Relaxed structures from a DFT study of these cases, among others:
- the reaction 1/2 Br2(g) → Br(surface) on initially bare NiAl(110), after adsorbing 1.1 Br per nm²
- the reaction Br(g) → Br(surface) on initially bare NiAl(110), after adsorbing 1.1 Br per nm²
- the reaction HBr(g) → Br(surface) + 1/2 H2(g) on initially bare NiAl(110), after adsorbing 1.1 Br per nm²
- the removal of one surface atom as Ni(g) on initially bare NiAl(110), after adsorbing 1.1 Br per nm²
- the removal of one surface atom as Ni(g) on bare NiAl(110)
- the reaction 1/2 Br2(g) → Br(surface) on initially bare NiAl(110), after adsorbing 4.3 Br per nm²
- the reaction Br(g) → Br(surface) on initially bare NiAl(110), after adsorbing 4.3 Br per nm²
- the reaction HBr(g) → Br(surface) + 1/2 H2(g) on initially bare NiAl(110), after adsorbing 4.3 Br per nm²

They can include metastable forms and reference structures, such as a clean host or a free molecule. Learned potentials proposed many of the starting structures, and made any amorphous part.

The starting surface (32 Al and 32 Ni atoms), relaxed in r2SCAN+rVV10 with the first 32 atoms held:
64
Lattice="11.4299 0 0 -5.7149 8.0822 0 0 0 26" pbc="T T F"
Al 1.429 0 2
Al 4.286 0 2
Al 7.144 0 2
Al 10.001 0 2
Ni 0 2.021 2
Ni 2.857 2.021 2
Ni 5.715 2.021 2
Ni 8.572 2.021 2
Al -1.429 4.041 2
Al 1.429 4.041 2
Al 4.286 4.041 2
Al 7.144 4.041 2
Ni -2.857 6.062 2
Ni 0 6.062 2
Ni 2.857 6.062 2
Ni 5.715 6.062 2
Ni 0 0 4.021
Ni 2.857 0 4.021
Ni 5.715 0 4.021
Ni 8.572 0 4.021
Al -1.429 2.021 4.021
Al 1.429 2.021 4.021
Al 4.286 2.021 4.021
Al 7.144 2.021 4.021
Ni -2.857 4.041 4.021
Ni 0 4.041 4.021
Ni 2.858 4.041 4.021
Ni 5.715 4.041 4.021
Al -4.286 6.062 4.021
Al -1.429 6.062 4.021
Al 1.429 6.062 4.021
Al 4.286 6.062 4.021
Al 1.429 0 6.039
Al 4.287 0.001 6.038
Al 7.144 0 6.038
Al 10 0 6.038
Ni -0.001 2.02 6.011
Ni 2.858 2.02 6.01
Ni 5.717 2.021 6.011
Ni 8.571 2.021 6.01
Al -1.429 4.041 6.038
Al 1.429 4.04 6.038
Al 4.286 4.041 6.038
Al 7.144 4.043 6.038
Ni -2.856 6.062 6.011
Ni 0 6.061 6.011
Ni 2.856 6.061 6.01
Ni 5.714 6.062 6.01
Ni 2.86 0 7.941
Ni 5.718 0 7.942
Ni 8.571 0 7.942
Ni 11.426 0 7.941
Ni -2.857 4.042 7.942
Ni 0 4.04 7.941
Ni 2.857 4.041 7.941
Ni 5.715 4.041 7.941
Al -1.43 2.021 8.134
Al 1.429 2.02 8.133
Al 4.287 2.021 8.133
Al 7.144 2.021 8.135
Al -4.287 6.062 8.132
Al -1.428 6.062 8.134
Al 1.429 6.061 8.134
Al 4.286 6.061 8.135

The surface at one coverage (32 Al, 1 Br and 32 Ni atoms), relaxed in r2SCAN+rVV10 with the first 32 atoms held:
65
Lattice="11.4299 0 0 -5.7149 8.0822 0 0 0 26" pbc="T T F"
Al 1.429 0 2
Al 4.286 0 2
Al 7.144 0 2
Al 10.001 0 2
Ni 0 2.021 2
Ni 2.857 2.021 2
Ni 5.715 2.021 2
Ni 8.572 2.021 2
Al -1.429 4.041 2
Al 1.429 4.041 2
Al 4.286 4.041 2
Al 7.144 4.041 2
Ni -2.857 6.062 2
Ni 0 6.062 2
Ni 2.857 6.062 2
Ni 5.715 6.062 2
Ni 0 0 4.021
Ni 2.857 0 4.021
Ni 5.715 0 4.021
Ni 8.572 0 4.021
Al -1.429 2.021 4.021
Al 1.429 2.021 4.021
Al 4.286 2.021 4.021
Al 7.144 2.021 4.021
Ni -2.857 4.041 4.021
Ni 0 4.041 4.021
Ni 2.858 4.041 4.021
Ni 5.715 4.041 4.021
Al -4.286 6.062 4.021
Al -1.429 6.062 4.021
Al 1.429 6.062 4.021
Al 4.286 6.062 4.021
Ni -0.005 2.021 6.045
Ni 2.866 2.013 6.003
Ni 5.707 2.013 6.003
Ni 8.578 2.021 6.045
Al -1.429 4.029 6.037
Al 4.286 4.039 6.033
Ni -2.859 6.04 6.028
Ni 0.002 6.04 6.028
Ni 2.857 6.06 6.011
Ni 5.715 6.06 6.011
Al -4.28 8.075 6.021
Al -1.429 8.081 6.027
Al 1.423 8.075 6.021
Al 4.286 8.066 6.028
Al 1.428 4.034 6.054
Al 7.144 4.034 6.054
Ni 2.882 4.033 7.945
Ni 5.69 4.033 7.945
Ni -5.695 8.065 7.928
Ni -2.866 8.08 7.937
Ni 0.008 8.08 7.937
Ni 2.838 8.065 7.928
Ni -2.866 4.061 7.982
Ni 0.009 4.061 7.982
Al 10.001 1.909 8.112
Al 1.463 2.006 8.102
Al 4.286 2.009 8.14
Al 7.11 2.006 8.102
Al -1.429 6.136 8.064
Al 1.448 6.059 8.131
Al 4.286 6.061 8.142
Al 7.125 6.059 8.131
Br -1.429 3.584 10.02

The surface at one coverage (32 Al, 4 Br and 32 Ni atoms), relaxed in r2SCAN+rVV10 with the first 32 atoms held:
68
Lattice="11.4299 0 0 -5.7149 8.0822 0 0 0 26" pbc="T T F"
Al 1.429 0 2
Al 4.286 0 2
Al 7.144 0 2
Al 10.001 0 2
Ni 0 2.021 2
Ni 2.857 2.021 2
Ni 5.715 2.021 2
Ni 8.572 2.021 2
Al -1.429 4.041 2
Al 1.429 4.041 2
Al 4.286 4.041 2
Al 7.144 4.041 2
Ni -2.857 6.062 2
Ni 0 6.062 2
Ni 2.857 6.062 2
Ni 5.715 6.062 2
Ni 0 0 4.021
Ni 2.857 0 4.021
Ni 5.715 0 4.021
Ni 8.572 0 4.021
Al -1.429 2.021 4.021
Al 1.429 2.021 4.021
Al 4.286 2.021 4.021
Al 7.144 2.021 4.021
Ni -2.857 4.041 4.021
Ni 0 4.041 4.021
Ni 2.858 4.041 4.021
Ni 5.715 4.041 4.021
Al -4.286 6.062 4.021
Al -1.429 6.062 4.021
Al 1.429 6.062 4.021
Al 4.286 6.062 4.021
Al 1.429 -0.001 6.016
Al 7.144 -0.001 6.016
Al -1.429 4.041 6.017
Al 1.429 4.049 6.039
Al 4.286 4.041 6.017
Al 7.144 4.049 6.039
Ni -2.858 6.061 6.029
Ni 0 6.061 6.03
Ni 2.857 6.061 6.03
Ni 5.715 6.061 6.03
Al -1.429 8.073 6.039
Al 4.286 8.073 6.039
Ni 0 2.02 6.053
Ni 2.857 2.021 6.052
Ni 5.715 2.02 6.052
Ni 8.573 2.02 6.053
Al 4.286 1.934 8.025
Al 10.001 1.934 8.025
Al 1.429 2.105 8.025
Al 7.143 2.104 8.025
Ni -2.834 4.064 7.987
Ni -0.023 4.065 7.987
Ni 2.881 4.065 7.987
Ni 5.692 4.065 7.987
Al 4.286 6.128 8.05
Ni -5.691 8.056 7.986
Ni -2.881 8.057 7.987
Ni 0.023 8.057 7.986
Ni 2.834 8.056 7.987
Al 1.429 5.994 8.05
Al 7.144 5.994 8.051
Al -1.429 6.128 8.05
Br 1.428 0.587 10.026
Br 7.143 0.586 10.026
Br -1.428 3.448 10.026
Br 4.286 3.449 10.026

The surface at one coverage (32 Al, 8 Br and 32 Ni atoms), relaxed in r2SCAN+rVV10 with the first 32 atoms held:
72
Lattice="11.4299 0 0 -5.7149 8.0822 0 0 0 26" pbc="T T F"
Al 1.429 0 2
Al 4.286 0 2
Al 7.144 0 2
Al 10.001 0 2
Ni 0 2.021 2
Ni 2.857 2.021 2
Ni 5.715 2.021 2
Ni 8.572 2.021 2
Al -1.429 4.041 2
Al 1.429 4.041 2
Al 4.286 4.041 2
Al 7.144 4.041 2
Ni -2.857 6.062 2
Ni 0 6.062 2
Ni 2.857 6.062 2
Ni 5.715 6.062 2
Ni 0 0 4.021
Ni 2.857 0 4.021
Ni 5.715 0 4.021
Ni 8.572 0 4.021
Al -1.429 2.021 4.021
Al 1.429 2.021 4.021
Al 4.286 2.021 4.021
Al 7.144 2.021 4.021
Ni -2.857 4.041 4.021
Ni 0 4.041 4.021
Ni 2.858 4.041 4.021
Ni 5.715 4.041 4.021
Al -4.286 6.062 4.021
Al -1.429 6.062 4.021
Al 1.429 6.062 4.021
Al 4.286 6.062 4.021
Al 1.429 0 5.99
Al 4.286 0 5.99
Al 7.144 0 5.99
Al 10.001 0 5.99
Al -1.429 4.041 5.99
Al 1.429 4.041 5.99
Al 4.286 4.041 5.99
Al 7.144 4.041 5.99
Ni 0 2.007 6.098
Ni 2.858 2.034 6.098
Ni 5.715 2.007 6.098
Ni 8.572 2.034 6.098
Ni 0 6.049 6.098
Ni 5.715 6.049 6.098
Ni -2.857 6.075 6.098
Ni 2.857 6.075 6.098
Ni 0 0.032 7.869
Ni 5.715 0.032 7.869
Ni 2.857 4.01 7.869
Ni 8.572 4.01 7.869
Ni 0 4.074 7.869
Ni 5.715 4.074 7.869
Ni -2.858 8.051 7.869
Ni 2.857 8.051 7.869
Al -1.429 2.021 8.154
Al 1.429 2.021 8.154
Al 4.286 2.021 8.154
Al 7.144 2.021 8.154
Al -4.286 6.062 8.154
Al -1.429 6.062 8.154
Al 1.429 6.062 8.154
Al 4.286 6.062 8.154
Br 2.855 0.969 10.106
Br 8.57 0.969 10.106
Br -0.001 3.071 10.106
Br 5.714 3.071 10.106
Br -2.859 5.01 10.107
Br 2.855 5.01 10.106
Br -0.001 7.112 10.106
Br 5.713 7.113 10.106

The surface at one coverage (32 Al, 12 Br and 32 Ni atoms), relaxed in r2SCAN+rVV10 with the first 32 atoms held:
76
Lattice="11.4299 0 0 -5.7149 8.0822 0 0 0 26" pbc="T T F"
Al 1.429 0 2
Al 4.286 0 2
Al 7.144 0 2
Al 10.001 0 2
Ni 0 2.021 2
Ni 2.857 2.021 2
Ni 5.715 2.021 2
Ni 8.572 2.021 2
Al -1.429 4.041 2
Al 1.429 4.041 2
Al 4.286 4.041 2
Al 7.144 4.041 2
Ni -2.857 6.062 2
Ni 0 6.062 2
Ni 2.857 6.062 2
Ni 5.715 6.062 2
Ni 0 0 4.021
Ni 2.857 0 4.021
Ni 5.715 0 4.021
Ni 8.572 0 4.021
Al -1.429 2.021 4.021
Al 1.429 2.021 4.021
Al 4.286 2.021 4.021
Al 7.144 2.021 4.021
Ni -2.857 4.041 4.021
Ni 0 4.041 4.021
Ni 2.858 4.041 4.021
Ni 5.715 4.041 4.021
Al -4.286 6.062 4.021
Al -1.429 6.062 4.021
Al 1.429 6.062 4.021
Al 4.286 6.062 4.021
Al 1.438 0.028 6.001
Al 7.134 0.028 6.001
Al 10.001 0.01 6.01
Ni 0.03 2.021 6.02
Ni 8.543 2.021 6.02
Al -1.429 4.032 6.01
Al 1.439 4.013 6.001
Al 4.286 4.043 6.009
Al 7.134 4.013 6.001
Ni -2.88 6.047 6.049
Ni 0.023 6.046 6.049
Ni 2.836 6.077 6.05
Ni 5.736 6.077 6.05
Al -1.429 8.08 6.009
Ni 2.863 2.021 6.078
Ni 5.709 2.021 6.078
Ni 8.587 0.013 7.895
Ni 11.415 0.013 7.895
Ni -2.842 4.029 7.895
Ni -0.015 4.029 7.895
Ni 2.894 4.113 7.888
Ni 5.678 4.112 7.888
Ni -2.821 8.011 7.887
Ni -0.036 8.011 7.887
Al -1.429 2.021 8.045
Al -1.429 6.008 8.147
Al -4.286 6.062 8.114
Al 1.429 6.062 8.114
Al 4.286 2.021 8.216
Al 4.286 6.117 8.153
Br 1.441 4.108 9.801
Br 7.131 4.111 9.801
Br -4.272 8.016 9.801
Br 1.415 8.013 9.801
Br 4.29 2.022 10.549
Br -1.428 5.989 10.941
Br 4.287 6.125 10.934
Br 10.001 2.016 11.012
Al -1.428 4.133 12.424
Al 4.285 7.984 12.418
Br 0.531 4.062 13.504
Br 8.043 4.063 13.504
Br -5.187 8.045 13.5
Br 2.326 8.045 13.498

The surface at one coverage (32 Al, 16 Br and 32 Ni atoms), relaxed in r2SCAN+rVV10 with the first 32 atoms held:
80
Lattice="11.4299 0 0 -5.7149 8.0822 0 0 0 26" pbc="T T F"
Al 1.429 0 2
Al 4.286 0 2
Al 7.144 0 2
Al 10.001 0 2
Ni 0 2.021 2
Ni 2.857 2.021 2
Ni 5.715 2.021 2
Ni 8.572 2.021 2
Al -1.429 4.041 2
Al 1.429 4.041 2
Al 4.286 4.041 2
Al 7.144 4.041 2
Ni -2.857 6.062 2
Ni 0 6.062 2
Ni 2.857 6.062 2
Ni 5.715 6.062 2
Ni 0 0 4.021
Ni 2.857 0 4.021
Ni 5.715 0 4.021
Ni 8.572 0 4.021
Al -1.429 2.021 4.021
Al 1.429 2.021 4.021
Al 4.286 2.021 4.021
Al 7.144 2.021 4.021
Ni -2.857 4.041 4.021
Ni 0 4.041 4.021
Ni 2.858 4.041 4.021
Ni 5.715 4.041 4.021
Al -4.286 6.062 4.021
Al -1.429 6.062 4.021
Al 1.429 6.062 4.021
Al 4.286 6.062 4.021
Ni 2.913 2.029 5.887
Ni -2.834 6.04 5.908
Ni 2.84 6.041 5.942
Al 7.165 0.014 6.025
Ni 5.662 1.996 5.989
Ni 8.544 2.021 6.011
Al 1.422 4.021 6.005
Al 7.113 4.035 6.018
Ni 0.02 6.09 6.042
Ni 5.712 6.064 6.047
Al -4.267 8.075 5.994
Ni -0.029 1.979 6.073
Al -1.417 4.042 6.052
Al -1.499 8.072 6.214
Al 4.256 8.067 6.211
Al 4.247 4.059 6.301
Al 1.671 1.995 7.868
Ni 0.026 3.795 7.92
Ni 8.549 3.939 7.89
Ni -1.549 6.038 7.928
Al -4.094 6.089 7.923
Ni 4.19 6.16 7.941
Ni 0.092 7.935 7.928
Ni 4.199 2.122 7.961
Al 6.984 2.067 7.989
Al 1.539 6.001 7.96
Ni -5.486 8.064 7.995
Ni 5.873 4.2 8.089
Br -1.703 2.78 9.846
Br 1.214 4.535 9.832
Br 6.996 0.538 9.858
Br 0.928 0.329 10.296
Br 3.821 2.098 10.317
Br 3.819 6.324 10.26
Br -1.81 6.577 10.322
Br 6.595 4.35 10.551
Al 5.166 7.41 11.817
Al 5.074 3.234 11.993
Al -1.3 2.837 12.158
Al -1.272 6.651 12.604
Br 9.166 0.736 12.752
Br 0.76 2.624 12.97
Br 0.9 6.396 13.044
Br 3.565 4.367 13.221
Br -2.395 4.561 13.343
Br 6.371 2.16 13.501
Br 6.152 6.605 13.646
Br 3.413 0.222 13.705

The surface at one coverage (32 Al, 16 Br and 32 Ni atoms), relaxed in r2SCAN+rVV10 with the first 32 atoms held:
80
Lattice="11.4299 0 0 -5.7149 8.0822 0 0 0 26" pbc="T T F"
Al 1.429 0 2
Al 4.286 0 2
Al 7.144 0 2
Al 10.001 0 2
Ni 0 2.021 2
Ni 2.857 2.021 2
Ni 5.715 2.021 2
Ni 8.572 2.021 2
Al -1.429 4.041 2
Al 1.429 4.041 2
Al 4.286 4.041 2
Al 7.144 4.041 2
Ni -2.857 6.062 2
Ni 0 6.062 2
Ni 2.857 6.062 2
Ni 5.715 6.062 2
Ni 0 0 4.021
Ni 2.857 0 4.021
Ni 5.715 0 4.021
Ni 8.572 0 4.021
Al -1.429 2.021 4.021
Al 1.429 2.021 4.021
Al 4.286 2.021 4.021
Al 7.144 2.021 4.021
Ni -2.857 4.041 4.021
Ni 0 4.041 4.021
Ni 2.858 4.041 4.021
Ni 5.715 4.041 4.021
Al -4.286 6.062 4.021
Al -1.429 6.062 4.021
Al 1.429 6.062 4.021
Al 4.286 6.062 4.021
Ni 2.913 2.029 5.888
Ni -2.833 6.041 5.906
Ni 2.841 6.04 5.941
Al 7.164 0.013 6.025
Ni 5.662 1.998 5.99
Ni 8.543 2.019 6.011
Al 1.422 4.021 6.005
Al 7.114 4.035 6.019
Ni 0.02 6.088 6.044
Ni 5.714 6.066 6.049
Al -4.266 8.075 5.993
Ni -0.029 1.977 6.072
Al -1.419 4.041 6.052
Al -1.498 8.072 6.215
Al 4.254 8.066 6.208
Al 4.247 4.06 6.302
Al 1.668 1.994 7.868
Ni 0.021 3.795 7.919
Ni 8.551 3.932 7.891
Ni -1.553 6.036 7.929
Al -4.091 6.084 7.922
Ni 4.188 6.156 7.941
Ni 0.092 7.929 7.931
Ni 4.197 2.119 7.962
Al 6.985 2.063 7.99
Al 1.546 6.001 7.96
Ni -5.488 8.056 7.989
Ni 5.874 4.195 8.088
Br -1.704 2.779 9.85
Br 1.214 4.531 9.829
Br 6.998 0.535 9.859
Br 0.929 0.328 10.287
Br 3.823 2.101 10.32
Br 3.82 6.317 10.262
Br -1.81 6.579 10.322
Br 6.599 4.352 10.55
Al 5.174 7.403 11.813
Al 5.08 3.234 11.994
Al -1.289 2.832 12.16
Al -1.263 6.648 12.601
Br 9.18 0.731 12.755
Br 0.775 2.619 12.964
Br 0.91 6.39 13.032
Br 3.579 4.365 13.232
Br -2.382 4.555 13.345
Br 6.383 2.155 13.494
Br 6.171 6.602 13.636
Br 3.428 0.215 13.715
